Computed values

## ordered Al<sub>0.75</sub>Ga<sub>0.25</sub>P (space group P-43m)
DFT (r2SCAN) results
calculated E<sub>g</sub>: 1.9 eV